First-principles data

Formula  Method  Result
InTaO$_4$(010) (P2/c)/AlInN$_2$(010) (Pmc2$_1$) [wurtzite (10-10)]  r2SCAN+rVV10 with HSE06 band edges  VBO (InTaO$_4$ relative to AlInN$_2$) -1.91 eV; CBO (InTaO$_4$ relative to AlInN$_2$) 0.94 eV
F-43m AlP(110) on I-42d ZnGeP2(110)  r2SCAN+rVV10  W$_{sep}$ 2.15 J m⁻²; min. cross-interface atomic distance 2.33 Å; interface dipole -0.17 eV